Simulation summary

With HSE, we obtain for the (110) surface of MgSiO3 post-perovskite (Cmcm) (10.3 Å film) a mean distance to the nearest neighbour of 1.795 Å, a distance between the film's outermost nuclei of 9.525 Å and a shortest distance between two atoms of 1.645 Å.
Calculations on the (10$\bar{1}$1) rhombohedral Nb$_7$Rh$_6$ surface (No. 166) (8.9 Å thick) with r²SCAN yield a mean distance to the nearest neighbour of 2.619 Å, a distance between the film's outermost nuclei of 8.133 Å and a shortest distance between two atoms of 2.549 Å.